crystal, space group, theory, formation energy from the elements [eV per atom]
FrAg3S2, P-3m1, r2SCAN+SOC, -0.53
SrPbWMoO8, I-4, r2SCAN meta-GGA, -2.43